Relaxed structures from a DFT study of these cases:
- HfCl4 adsorbed on a full inhibitor layer of butanethiol (bound by BuSH + NH2* → C4H9S* + NH3; 3.8 per nm²) on aminated monoclinic HfO2(001), with 3.8 bridging NH2 and 3.8 bridging OH per nm²
- the reaction O-H* + HfCl4 → O-HfCl3* + HCl at a full inhibitor layer of butanethiol (bound by BuSH + NH2* → C4H9S* + NH3; 3.8 per nm²) on aminated monoclinic HfO2(001), with 3.8 bridging NH2 and 3.8 bridging OH per nm²
- the reaction [C4H9S]* + HfCl4 → Cl* + [C4H9S]HfCl3 at a full inhibitor layer of butanethiol (bound by BuSH + NH2* → C4H9S* + NH3; 3.8 per nm²) on aminated monoclinic HfO2(001), with 3.8 bridging NH2 and 3.8 bridging OH per nm²
- HfCl4 adsorbed on a full inhibitor layer of butanethiol (bound by BuSH + NH2* → C4H9S* + NH3; 3.8 per nm²), less one molecule per cell, on aminated monoclinic HfO2(001), with 3.8 bridging NH2 and 3.8 bridging OH per nm²
- the reaction N-H* + HfCl4 → N-HfCl3* + HCl at a full inhibitor layer of butanethiol (bound by BuSH + NH2* → C4H9S* + NH3; 3.8 per nm²), less one molecule per cell, on aminated monoclinic HfO2(001), with 3.8 bridging NH2 and 3.8 bridging OH per nm²
- the reaction O-H* + HfCl4 → O-HfCl3* + HCl at a full inhibitor layer of butanethiol (bound by BuSH + NH2* → C4H9S* + NH3; 3.8 per nm²), less one molecule per cell, on aminated monoclinic HfO2(001), with 3.8 bridging NH2 and 3.8 bridging OH per nm²
- the reaction [C4H9S]* + HfCl4 → Cl* + [C4H9S]HfCl3 at a full inhibitor layer of butanethiol (bound by BuSH + NH2* → C4H9S* + NH3; 3.8 per nm²), less one molecule per cell, on aminated monoclinic HfO2(001), with 3.8 bridging NH2 and 3.8 bridging OH per nm²

They can include metastable forms and reference structures, such as a clean host or a free molecule. Learned potentials proposed many of the starting structures, and made any amorphous part.

A slab (C12Cl4H45Hf33N5O64S3), relaxed in r2SCAN+rVV10 with the first 40 atoms held:
166
Lattice="10.179 0 0 0 10.3684 0 0 0 30" pbc="T T F"
H 9.373 1.047 6
H 4.284 1.05 6.001
H 4.287 6.232 6
H 9.374 6.232 6.001
H 3.098 2.048 6.49
H 8.188 2.046 6.488
H 3.101 7.231 6.486
H 8.187 7.23 6.488
N 3.767 1.36 6.815
N 8.857 1.359 6.814
N 3.769 6.543 6.813
N 8.856 6.543 6.814
O 4.429 3.962 7.258
O 9.518 3.962 7.258
O 4.428 9.146 7.258
O 9.518 9.146 7.258
H 0.518 0.019 7.366
H 5.608 0.019 7.365
H 0.519 5.203 7.365
H 5.607 5.203 7.37
O 1.145 0.739 7.639
O 6.234 0.739 7.64
O 1.146 5.925 7.638
O 6.234 5.923 7.642
Hf 2.993 4.974 8.156
Hf 8.082 4.974 8.157
Hf 2.992 10.159 8.157
Hf 8.082 10.158 8.157
Hf 5.071 2.413 8.383
Hf 10.161 2.412 8.382
Hf 5.071 7.597 8.383
Hf 10.16 7.596 8.383
O 1.775 3.385 8.637
O 6.864 3.384 8.637
O 1.775 8.568 8.637
O 6.864 8.569 8.637
O 3.574 1.24 9.471
O 8.664 1.239 9.47
O 3.574 6.424 9.47
O 8.663 6.423 9.471
O 4.04 3.897 9.766
O 9.127 3.892 9.777
O 4.033 9.082 9.785
O 9.135 9.083 9.775
O 0.79 1.684 10.324
O 5.861 1.705 10.342
O 0.785 6.87 10.32
O 5.867 6.892 10.332
Hf 2.47 2.773 10.653
Hf 7.552 2.776 10.66
Hf 2.454 7.968 10.662
Hf 7.552 7.97 10.654
Hf 4.701 0.22 11.12
Hf 9.799 0.224 11.114
Hf 4.704 5.407 11.098
Hf 9.78 5.408 11.101
O 6.432 4.326 11.345
O 6.427 9.512 11.346
O 1.309 4.282 11.366
O 1.328 9.492 11.389
O 8.232 1.34 12.048
O 3.136 6.528 12.033
O 8.221 6.527 12.031
O 3.123 1.341 12.08
O 3.627 3.842 12.304
O 8.723 9.037 12.332
O 8.717 3.848 12.359
O 3.619 9.048 12.365
O 5.425 0.84 13.021
O 0.358 0.883 13.026
O 5.415 6.026 13.014
O 0.351 6.058 12.978
Hf 2.056 4.946 13.24
Hf 7.137 4.938 13.277
Hf 2.064 10.141 13.322
Hf 7.161 10.138 13.273
Hf 4.289 2.396 13.703
Hf 9.376 2.398 13.732
Hf 4.296 7.589 13.702
Hf 9.38 7.573 13.687
O 6.031 8.597 13.949
O 6.02 3.402 13.963
O 0.929 8.616 14.002
O 0.873 3.501 14.078
O 7.83 1.266 14.607
O 7.836 6.443 14.569
O 2.697 6.463 14.573
O 2.701 1.277 14.713
O 3.184 3.934 14.848
O 8.299 9.118 14.929
O 8.27 3.918 14.985
O 3.213 9.143 15.013
O 4.962 1.815 15.676
O 10.089 1.788 15.75
O 10.074 6.943 15.675
O 4.95 7.015 15.67
Hf 1.665 7.887 15.949
Hf 6.764 7.896 15.914
Hf 6.761 2.724 16.002
Hf 1.677 2.784 15.983
Hf 8.897 0.208 16.247
Hf 3.751 5.402 16.157
Hf 3.842 0.264 16.319
Hf 8.87 5.387 16.259
O 5.598 4.467 16.484
O 5.674 9.637 16.524
O 0.599 9.608 16.575
O 0.537 4.425 16.738
H 6.198 5.17 16.864
O 7.305 6.344 17.003
H 1.14 10.297 17.026
H 6.25 10.289 16.999
O 7.44 1.207 17.091
H 1.152 5.132 17.071
O 2.316 6.397 17.096
O 2.275 1.214 17.321
N 3.029 3.825 17.462
H 3.792 3.219 17.757
H 4.888 7.489 18.041
H 9.235 6.802 18.149
S 8.061 8.916 18.085
S 7.842 3.952 18.163
S 3.01 8.953 18.192
H 2.564 4.097 18.323
H 0.118 8.173 18.53
Cl 4.921 1.352 18.714
C 9.311 7.742 18.704
C 4.402 7.987 18.882
H 8.452 1.818 19.025
C 8.677 2.838 19.326
H 9.754 3.006 19.284
H 5.103 8.728 19.271
Hf 2.563 0.907 19.46
H 3.384 6.197 19.519
Cl 0.321 0.212 19.657
H 5.908 5.956 19.765
C 4.014 6.982 19.949
H 0.027 5.538 20.048
C 9.133 7.401 20.171
H 8.161 6.921 20.319
Cl 2.171 3.045 20.429
H 1.04 6.931 20.383
C 5.283 6.387 20.559
C 0.076 6.471 20.626
H 7.017 3.015 20.665
C 8.106 3.134 20.709
H 3.428 7.476 20.728
H 9.14 8.319 20.765
H 8.289 4.185 20.958
H 5.866 7.204 20.999
H 4.496 4.463 21.178
Cl 3.403 10.205 21.383
H 8.48 1.193 21.554
C 4.993 5.331 21.614
C 8.667 2.24 21.808
H 9.755 2.356 21.859
H 5.914 4.985 22.086
C 0.018 6.162 22.115
H 0.795 5.451 22.403
H 4.343 5.727 22.399
H 9.232 5.731 22.39
H 0.154 7.071 22.705
H 6.958 2.419 23.129
C 8.041 2.562 23.159
H 8.231 3.6 23.444
H 8.441 1.923 23.947

A slab (C12H45Hf32N5O64S3), relaxed in r2SCAN+rVV10 with the first 40 atoms held:
161
Lattice="10.179 0 0 0 10.3684 0 0 0 30" pbc="T T F"
H 9.373 1.047 6
H 4.284 1.05 6.001
H 4.287 6.232 6
H 9.374 6.232 6.001
H 3.098 2.048 6.49
H 8.188 2.046 6.488
H 3.101 7.231 6.486
H 8.187 7.23 6.488
N 3.767 1.36 6.815
N 8.857 1.359 6.814
N 3.769 6.543 6.813
N 8.856 6.543 6.814
O 4.429 3.962 7.258
O 9.518 3.962 7.258
O 4.428 9.146 7.258
O 9.518 9.146 7.258
H 0.518 0.019 7.366
H 5.608 0.019 7.365
H 0.519 5.203 7.365
H 5.607 5.203 7.37
O 1.145 0.739 7.639
O 6.234 0.739 7.64
O 1.146 5.925 7.638
O 6.234 5.923 7.642
Hf 2.993 4.974 8.156
Hf 8.082 4.974 8.157
Hf 2.992 10.159 8.157
Hf 8.082 10.158 8.157
Hf 5.071 2.413 8.383
Hf 10.161 2.412 8.382
Hf 5.071 7.597 8.383
Hf 10.16 7.596 8.383
O 1.775 3.385 8.637
O 6.864 3.384 8.637
O 1.775 8.568 8.637
O 6.864 8.569 8.637
O 3.574 1.24 9.471
O 8.664 1.239 9.47
O 3.574 6.424 9.47
O 8.663 6.423 9.471
O 4.041 3.897 9.771
O 9.126 3.895 9.78
O 4.037 9.081 9.781
O 9.128 9.081 9.78
O 0.784 1.69 10.325
O 5.87 1.693 10.331
O 0.782 6.876 10.324
O 5.872 6.879 10.326
Hf 2.465 2.777 10.653
Hf 7.551 2.777 10.661
Hf 2.46 7.963 10.659
Hf 7.551 7.965 10.66
Hf 4.701 0.222 11.113
Hf 9.79 0.226 11.111
Hf 4.703 5.407 11.104
Hf 9.785 5.41 11.107
O 1.322 4.304 11.36
O 6.416 4.304 11.371
O 1.323 9.486 11.373
O 6.417 9.492 11.37
O 3.135 1.339 12.042
O 8.224 1.341 12.047
O 3.136 6.524 12.042
O 8.22 6.526 12.044
O 3.628 3.844 12.322
O 8.713 3.854 12.356
O 3.623 9.036 12.354
O 8.716 9.038 12.352
O 0.349 0.874 13.007
O 5.435 0.863 13.018
O 5.43 6.046 13.008
O 0.347 6.061 12.998
Hf 7.145 4.948 13.287
Hf 2.057 4.951 13.26
Hf 2.055 10.132 13.284
Hf 7.149 10.136 13.288
Hf 4.29 2.402 13.7
Hf 9.379 2.397 13.72
Hf 4.291 7.577 13.715
Hf 9.38 7.582 13.711
O 6.001 3.446 14.026
O 0.901 3.466 14.015
O 0.908 8.638 14.026
O 6.003 8.627 14.01
O 2.735 1.272 14.599
O 7.812 1.276 14.609
O 2.711 6.457 14.602
O 7.819 6.459 14.6
O 3.202 3.937 14.889
O 8.274 3.936 14.979
O 3.19 9.113 14.97
O 8.283 9.121 14.969
O 4.957 1.821 15.745
O 10.073 1.795 15.703
O 4.973 6.974 15.696
O 10.07 6.974 15.702
Hf 6.753 2.738 16
Hf 1.699 2.752 15.962
Hf 1.673 7.918 15.988
Hf 6.754 7.915 15.974
Hf 3.794 0.222 16.248
Hf 8.888 0.228 16.25
Hf 3.758 5.384 16.221
Hf 8.88 5.408 16.253
O 0.552 4.443 16.64
O 0.569 9.636 16.631
O 5.656 9.643 16.611
O 5.618 4.445 16.657
H 1.168 5.155 16.969
H 6.224 5.154 17.002
H 1.169 10.338 17.004
H 6.257 10.339 16.994
O 2.31 1.218 17.105
O 7.388 1.211 17.105
O 2.292 6.383 17.111
O 7.369 6.386 17.089
N 2.985 3.813 17.551
H 3.64 3.123 17.9
H 9.907 2.306 17.994
H 4.888 7.529 18.029
H 9.957 7.509 18.038
S 8.072 3.873 18.182
S 3.009 9.05 18.179
S 8.084 9.041 18.166
H 2.444 4.117 18.353
C 9.311 2.701 18.821
C 4.192 7.826 18.818
C 9.265 7.824 18.825
H 3.602 6.948 19.092
H 8.676 6.952 19.12
H 8.758 1.868 19.261
H 0.514 4.245 19.368
H 1.655 1.97 19.512
H 0.474 9.23 19.667
H 5.582 9.199 19.709
C 0.047 3.369 19.835
H 6.534 6.89 19.781
H 1.465 6.952 19.803
C 4.972 8.343 20.012
C 10.053 8.376 19.998
C 1.123 2.422 20.357
C 0.792 7.313 20.591
C 5.874 7.251 20.577
H 9.628 3.758 20.666
H 2.622 3.946 20.748
H 4.279 8.694 20.782
H 9.363 8.743 20.763
H 0.648 1.593 20.893
H 5.261 6.394 20.879
H 0.196 6.45 20.908
C 2.112 3.132 21.273
H 7.263 8.634 21.486
H 2.16 8.737 21.468
H 2.877 2.449 21.645
C 6.695 7.743 21.761
C 1.599 7.848 21.765
H 1.606 3.572 22.136
H 7.401 6.984 22.105
H 2.308 7.108 22.141
H 6.051 8.009 22.602
H 0.942 8.133 22.591

A slab (C12H45Hf32N5O64S3), relaxed in r2SCAN+rVV10 with the first 40 atoms held:
161
Lattice="10.179 0 0 0 10.3684 0 0 0 30" pbc="T T F"
H 9.373 1.047 6
H 4.284 1.05 6.001
H 4.287 6.232 6
H 9.374 6.232 6.001
H 3.098 2.048 6.49
H 8.188 2.046 6.488
H 3.101 7.231 6.486
H 8.187 7.23 6.488
N 3.767 1.36 6.815
N 8.857 1.359 6.814
N 3.769 6.543 6.813
N 8.856 6.543 6.814
O 4.429 3.962 7.258
O 9.518 3.962 7.258
O 4.428 9.146 7.258
O 9.518 9.146 7.258
H 0.518 0.019 7.366
H 5.608 0.019 7.365
H 0.519 5.203 7.365
H 5.607 5.203 7.37
O 1.145 0.739 7.639
O 6.234 0.739 7.64
O 1.146 5.925 7.638
O 6.234 5.923 7.642
Hf 2.993 4.974 8.156
Hf 8.082 4.974 8.157
Hf 2.992 10.159 8.157
Hf 8.082 10.158 8.157
Hf 5.071 2.413 8.383
Hf 10.161 2.412 8.382
Hf 5.071 7.597 8.383
Hf 10.16 7.596 8.383
O 1.775 3.385 8.637
O 6.864 3.384 8.637
O 1.775 8.568 8.637
O 6.864 8.569 8.637
O 3.574 1.24 9.471
O 8.664 1.239 9.47
O 3.574 6.424 9.47
O 8.663 6.423 9.471
O 4.041 3.897 9.771
O 9.126 3.895 9.78
O 4.037 9.081 9.782
O 9.128 9.081 9.78
O 0.784 1.691 10.328
O 5.87 1.694 10.332
O 0.782 6.877 10.326
O 5.872 6.879 10.328
Hf 2.465 2.778 10.653
Hf 7.551 2.778 10.659
Hf 2.46 7.964 10.659
Hf 7.551 7.965 10.659
Hf 4.701 0.223 11.112
Hf 9.789 0.227 11.111
Hf 4.703 5.407 11.103
Hf 9.785 5.41 11.107
O 1.321 4.305 11.36
O 6.417 4.306 11.368
O 1.323 9.488 11.374
O 6.418 9.494 11.368
O 3.133 1.34 12.044
O 8.224 1.343 12.044
O 3.136 6.526 12.042
O 8.219 6.527 12.045
O 3.626 3.846 12.322
O 8.713 3.856 12.355
O 3.624 9.038 12.356
O 8.717 9.038 12.351
O 0.345 0.872 13.013
O 5.433 0.862 13.018
O 5.43 6.045 13.006
O 0.345 6.06 13
Hf 2.057 4.953 13.261
Hf 7.145 4.951 13.284
Hf 2.055 10.132 13.286
Hf 7.149 10.134 13.284
Hf 4.283 2.399 13.698
Hf 9.381 2.402 13.718
Hf 4.293 7.577 13.714
Hf 9.38 7.583 13.711
O 5.996 3.447 14.02
O 0.902 3.465 14.017
O 0.91 8.635 14.026
O 6.009 8.623 14.006
O 2.727 1.27 14.601
O 7.814 1.279 14.6
O 2.712 6.457 14.603
O 7.82 6.459 14.604
O 3.202 3.935 14.89
O 8.269 3.94 14.971
O 3.19 9.111 14.978
O 8.285 9.123 14.966
O 4.95 1.822 15.737
O 10.061 1.816 15.722
O 4.988 6.962 15.685
O 10.072 6.976 15.705
Hf 6.745 2.739 15.983
Hf 1.697 2.753 15.969
Hf 1.67 7.922 15.992
Hf 6.762 7.906 15.976
Hf 8.883 0.237 16.241
Hf 3.763 5.384 16.216
Hf 3.791 0.222 16.252
Hf 8.887 5.402 16.251
O 0.567 4.466 16.637
O 0.571 9.647 16.625
O 5.654 9.63 16.602
O 5.629 4.445 16.662
H 1.183 5.177 16.966
H 6.237 5.15 17.013
H 6.255 10.34 16.965
H 1.17 10.353 16.995
O 2.307 1.223 17.107
O 7.345 1.196 17.074
O 2.314 6.398 17.111
O 7.394 6.386 17.104
N 2.992 3.819 17.555
H 3.654 3.135 17.905
H 4.661 7.302 17.95
H 9.673 7.212 18.104
S 8.106 3.838 18.183
S 3.031 9.069 18.203
S 8.095 9.061 18.154
H 0.086 2.767 18.299
H 2.464 4.137 18.361
H 8.922 1.633 18.601
C 9.317 2.629 18.819
C 4.289 7.888 18.794
C 9.386 7.975 18.835
H 0.089 8.596 19.003
H 5.136 8.475 19.157
H 5.076 5.348 19.336
H 2.827 6.5 19.51
H 7.193 1.165 19.927
H 8.114 6.621 19.906
C 3.749 6.963 19.872
H 0.283 5.815 20.126
C 8.93 7.318 20.124
C 4.758 5.88 20.242
C 9.529 2.771 20.322
H 9.987 3.741 20.534
H 0.082 2.006 20.61
H 5.666 6.342 20.645
H 3.31 4.378 20.835
C 10.079 6.587 20.806
H 3.483 7.549 20.758
H 8.528 8.085 20.796
C 7.567 1.268 20.948
H 7.572 3.42 20.928
H 0.729 7.285 20.965
H 8.253 0.434 21.124
C 8.265 2.605 21.162
C 4.193 4.88 21.241
H 4.924 4.111 21.497
H 6.72 1.154 21.626
H 8.821 5.283 21.996
C 9.664 5.964 22.131
H 8.536 2.72 22.215
H 3.89 5.376 22.166
H 0.302 5.4 22.586
H 9.354 6.736 22.84

A slab (C12H45Hf32N5O64S3), relaxed in r2SCAN+rVV10 with the first 40 atoms held:
161
Lattice="10.179 0 0 0 10.3684 0 0 0 30" pbc="T T F"
H 9.373 1.047 6
H 4.284 1.05 6.001
H 4.287 6.232 6
H 9.374 6.232 6.001
H 3.098 2.048 6.49
H 8.188 2.046 6.488
H 3.101 7.231 6.486
H 8.187 7.23 6.488
N 3.767 1.36 6.815
N 8.857 1.359 6.814
N 3.769 6.543 6.813
N 8.856 6.543 6.814
O 4.429 3.962 7.258
O 9.518 3.962 7.258
O 4.428 9.146 7.258
O 9.518 9.146 7.258
H 0.518 0.019 7.366
H 5.608 0.019 7.365
H 0.519 5.203 7.365
H 5.607 5.203 7.37
O 1.145 0.739 7.639
O 6.234 0.739 7.64
O 1.146 5.925 7.638
O 6.234 5.923 7.642
Hf 2.993 4.974 8.156
Hf 8.082 4.974 8.157
Hf 2.992 10.159 8.157
Hf 8.082 10.158 8.157
Hf 5.071 2.413 8.383
Hf 10.161 2.412 8.382
Hf 5.071 7.597 8.383
Hf 10.16 7.596 8.383
O 1.775 3.385 8.637
O 6.864 3.384 8.637
O 1.775 8.568 8.637
O 6.864 8.569 8.637
O 3.574 1.24 9.471
O 8.664 1.239 9.47
O 3.574 6.424 9.47
O 8.663 6.423 9.471
O 4.041 3.897 9.772
O 9.126 3.895 9.78
O 4.037 9.081 9.782
O 9.128 9.081 9.78
O 0.785 1.69 10.326
O 5.871 1.693 10.332
O 0.783 6.875 10.325
O 5.873 6.879 10.327
Hf 2.465 2.778 10.653
Hf 7.551 2.778 10.66
Hf 2.46 7.964 10.659
Hf 7.551 7.966 10.66
Hf 4.7 0.223 11.113
Hf 9.79 0.227 11.11
Hf 4.703 5.408 11.104
Hf 9.785 5.411 11.107
O 1.321 4.304 11.361
O 6.417 4.306 11.37
O 1.323 9.486 11.375
O 6.417 9.493 11.37
O 3.134 1.341 12.044
O 8.225 1.343 12.045
O 3.136 6.526 12.041
O 8.22 6.528 12.043
O 3.627 3.846 12.325
O 8.713 3.857 12.357
O 3.623 9.039 12.358
O 8.716 9.04 12.354
O 0.35 0.877 13.007
O 5.434 0.864 13.018
O 5.43 6.047 13.007
O 0.349 6.065 12.997
Hf 7.144 4.95 13.286
Hf 2.057 4.953 13.261
Hf 2.056 10.134 13.288
Hf 7.149 10.136 13.286
Hf 4.287 2.401 13.701
Hf 9.381 2.398 13.718
Hf 4.291 7.578 13.714
Hf 9.381 7.582 13.711
O 5.998 3.448 14.027
O 0.898 3.473 14.023
O 0.907 8.643 14.032
O 6.003 8.631 14.013
O 2.733 1.272 14.603
O 7.813 1.276 14.604
O 2.712 6.458 14.602
O 7.82 6.459 14.6
O 3.201 3.935 14.893
O 8.272 3.935 14.979
O 3.19 9.113 14.981
O 8.282 9.119 14.971
O 4.956 1.821 15.747
O 10.074 1.797 15.7
O 4.982 6.97 15.687
O 10.074 6.972 15.7
Hf 6.753 2.737 15.995
Hf 1.696 2.758 15.972
Hf 1.672 7.921 15.994
Hf 6.755 7.917 15.977
Hf 8.89 0.228 16.244
Hf 3.764 5.384 16.216
Hf 3.788 0.226 16.256
Hf 8.88 5.406 16.251
O 0.573 9.64 16.642
O 5.656 9.64 16.62
O 5.63 4.448 16.661
O 0.555 4.454 16.656
H 1.174 5.166 16.976
H 6.236 5.161 16.998
H 1.174 10.348 17.004
H 6.257 10.339 16.995
O 2.304 1.226 17.108
O 7.392 1.214 17.097
O 2.311 6.393 17.11
O 7.381 6.395 17.093
N 2.997 3.82 17.555
H 3.66 3.136 17.901
H 9.758 2.136 17.971
H 4.667 7.316 17.954
H 9.737 7.276 18.012
S 8.084 3.869 18.189
S 3.021 9.068 18.205
S 8.098 9.055 18.171
H 2.469 4.134 18.363
C 9.386 2.75 18.795
C 4.284 7.894 18.799
C 9.361 7.915 18.817
H 0.041 3.384 19.106
H 0.028 8.527 19.14
H 5.124 8.486 19.17
H 5.136 5.39 19.341
H 2.844 6.472 19.495
H 0.277 0.39 19.556
H 8.1 1.243 19.617
H 8.007 6.447 19.592
H 0.161 5.554 19.699
C 8.938 1.865 19.942
C 3.75 6.958 19.869
C 8.835 7.061 19.954
C 4.786 5.902 20.247
C 10.092 0.981 20.406
C 9.933 6.165 20.516
H 0.758 1.609 20.711
H 5.672 6.39 20.668
H 8.442 7.706 20.746
H 8.584 2.485 20.771
H 3.388 4.34 20.802
H 3.459 7.536 20.752
H 0.586 6.781 20.876
C 4.244 4.872 21.228
H 8.575 4.67 21.278
H 8.837 9.809 21.251
C 9.691 0.055 21.544
H 5.001 4.13 21.485
C 9.421 5.264 21.63
H 0.33 9.758 21.826
H 0.014 4.58 21.987
H 3.907 5.346 22.153
H 9.4 0.625 22.429
H 9.079 5.857 22.481

A slab (C12H45Hf32N5O64S3), relaxed in r2SCAN+rVV10 with the first 40 atoms held:
161
Lattice="10.179 0 0 0 10.3684 0 0 0 30" pbc="T T F"
H 9.373 1.047 6
H 4.284 1.05 6.001
H 4.287 6.232 6
H 9.374 6.232 6.001
H 3.098 2.048 6.49
H 8.188 2.046 6.488
H 3.101 7.231 6.486
H 8.187 7.23 6.488
N 3.767 1.36 6.815
N 8.857 1.359 6.814
N 3.769 6.543 6.813
N 8.856 6.543 6.814
O 4.429 3.962 7.258
O 9.518 3.962 7.258
O 4.428 9.146 7.258
O 9.518 9.146 7.258
H 0.518 0.019 7.366
H 5.608 0.019 7.365
H 0.519 5.203 7.365
H 5.607 5.203 7.37
O 1.145 0.739 7.639
O 6.234 0.739 7.64
O 1.146 5.925 7.638
O 6.234 5.923 7.642
Hf 2.993 4.974 8.156
Hf 8.082 4.974 8.157
Hf 2.992 10.159 8.157
Hf 8.082 10.158 8.157
Hf 5.071 2.413 8.383
Hf 10.161 2.412 8.382
Hf 5.071 7.597 8.383
Hf 10.16 7.596 8.383
O 1.775 3.385 8.637
O 6.864 3.384 8.637
O 1.775 8.568 8.637
O 6.864 8.569 8.637
O 3.574 1.24 9.471
O 8.664 1.239 9.47
O 3.574 6.424 9.47
O 8.663 6.423 9.471
O 4.041 3.897 9.771
O 9.127 3.895 9.78
O 4.037 9.081 9.781
O 9.128 9.081 9.78
O 0.784 1.689 10.326
O 5.87 1.693 10.33
O 0.783 6.876 10.324
O 5.872 6.879 10.326
Hf 2.465 2.777 10.653
Hf 7.551 2.777 10.66
Hf 2.46 7.963 10.659
Hf 7.551 7.964 10.66
Hf 4.701 0.222 11.113
Hf 9.79 0.226 11.111
Hf 4.703 5.407 11.103
Hf 9.786 5.41 11.108
O 1.321 4.303 11.361
O 6.417 4.305 11.369
O 1.323 9.486 11.375
O 6.418 9.493 11.368
O 3.134 1.339 12.044
O 8.225 1.341 12.044
O 3.137 6.525 12.041
O 8.22 6.526 12.045
O 3.626 3.845 12.323
O 8.714 3.854 12.356
O 3.624 9.037 12.356
O 8.717 9.037 12.352
O 0.347 0.873 13.012
O 5.434 0.863 13.017
O 5.431 6.046 13.005
O 0.348 6.061 12.999
Hf 2.058 4.951 13.262
Hf 7.145 4.95 13.285
Hf 2.055 10.13 13.288
Hf 7.149 10.134 13.285
Hf 4.283 2.398 13.7
Hf 9.382 2.402 13.719
Hf 4.294 7.577 13.714
Hf 9.381 7.582 13.712
O 5.997 3.447 14.021
O 0.902 3.468 14.019
O 0.91 8.637 14.03
O 6.009 8.624 14.008
O 2.727 1.269 14.601
O 7.816 1.278 14.6
O 2.714 6.457 14.603
O 7.821 6.46 14.603
O 3.203 3.934 14.891
O 8.27 3.939 14.973
O 3.192 9.109 14.978
O 8.285 9.122 14.968
O 4.951 1.821 15.736
O 10.062 1.816 15.723
O 4.99 6.961 15.684
O 10.074 6.973 15.705
Hf 6.746 2.74 15.984
Hf 1.698 2.753 15.972
Hf 1.673 7.92 15.993
Hf 6.762 7.907 15.977
Hf 8.884 0.237 16.243
Hf 3.766 5.382 16.217
Hf 3.792 0.221 16.254
Hf 8.889 5.401 16.254
O 0.569 4.463 16.642
O 0.573 9.645 16.629
O 5.657 9.628 16.606
O 5.632 4.445 16.661
H 1.185 5.173 16.97
H 6.24 5.151 17.012
H 1.17 10.35 17.002
H 6.261 10.341 16.965
O 2.311 1.225 17.109
O 7.345 1.193 17.073
O 2.317 6.396 17.111
O 7.395 6.386 17.105
N 2.994 3.818 17.556
H 3.652 3.13 17.906
H 4.67 7.311 17.94
H 9.666 7.203 18.104
S 8.106 3.839 18.185
S 3.033 9.067 18.201
S 8.1 9.061 18.161
H 0.083 2.759 18.306
H 2.466 4.135 18.363
H 8.912 1.632 18.606
C 9.312 2.626 18.824
C 4.297 7.89 18.787
C 9.397 7.974 18.832
H 0.106 8.59 18.98
H 5.141 8.481 19.15
H 5.068 5.335 19.275
H 2.839 6.5 19.513
H 7.119 1.265 19.907
H 8.127 6.649 19.939
C 3.77 6.955 19.862
H 0.283 5.796 20.096
C 8.961 7.33 20.133
C 4.783 5.863 20.195
C 9.521 2.766 20.329
H 10.005 3.722 20.541
H 0.052 1.981 20.621
H 5.706 6.315 20.571
H 3.34 4.37 20.825
C 10.115 6.577 20.785
H 3.526 7.53 20.762
H 8.594 8.105 20.813
C 7.501 1.331 20.928
H 7.591 3.48 20.944
H 0.783 7.258 20.917
H 8.152 0.468 21.084
C 8.25 2.635 21.164
C 4.244 4.857 21.203
H 4.976 4.076 21.42
H 6.651 1.237 21.608
H 8.869 5.3 22.017
H 3.983 5.345 22.145
C 9.728 5.965 22.123
H 8.524 2.723 22.22
H 0.369 5.387 22.555
H 9.457 6.744 22.839
